Computed values

## AsP2N5 (space group Cm)
optB88-vdW results
remark: doubtful: it includes the strain energy of another functional's geometry
energy of mixing from P3N5 and As3N5 in the Imm2 structure: 7.921 meV/atom